Crystal  Space group  System  Functional  Remark  Result
ordered Ga0.5Al0.25In0.25As0.75Sb0.25  Cm  +2% biaxial strain in the (100) plane  PET-OMat-S (machine-learned potential)  -  lowest optical phonon at the zone centre (negative if imaginary) 63.72 cm⁻¹
MgHg3Te4  R3m  -  HSE06  -  calculated smallest direct gap 0.387 eV
niobium diphosphide  C2/m  -  AM05  -  volume 15.5 Å³ per atom
ordered In0.5Al0.5P  I-42d  -3% biaxial strain in the (001) plane  LAK  -  volume 22.8 Å³ per atom
CsRbY2O4  P-6m2  on the lattice of CsRbLa2O4  r2SCAN  -  static dielectric constant 43.9
FePdPt2  P4/mmm  -1.5% uniaxial strain along [110]  HSE06  doubtful  spin polarisation near the Fermi level -30.90 %
Ga5AlN6  Cmmm  -  r2SCAN  -  density 6.916 g/cm³; mean distance to the nearest neighbour 2.081 Å; lattice constant a 4.189 Å; lattice constant b 12.58 Å; lattice constant c 4.188 Å; mean distance from the Ga site to its 6 nearest neighbours 2.098 Å
CGe13  I-4m2  -  PET-OMat-S (machine-learned potential)  -  formation energy 0.19 eV per atom